Simulation summary

compound	space group	theory	density [g/cc]	energy relative to competing phases [meV per atom]	cohesive energy of the solid [eV atom⁻¹]
ordered Sn0.875Ge0.125O2	Immm	r2SCAN	6.84	20	4.85